| crystal | theory | W-N distance (reacting bond in the first reactant) [Å] | W-N Mayer bond order (reacting bond in the first reactant) | Hirshfeld charge on the W in the first reactant [e] | H-O distance (reacting bond in the second reactant) [Å] | H-O Mayer bond order (reacting bond in the second reactant) |
|---|---|---|---|---|---|---|
| gas-phase protolysis W((CH3)3CN)2(N(CH3)2)2 + CH3OH → W((CH3)3CN)2(N(CH3)2)(CH3O) + HN(CH3)2 | ωB97X-D3(BJ) | 1.97 | 1.06 | 0.65 | 0.96 | 0.98 |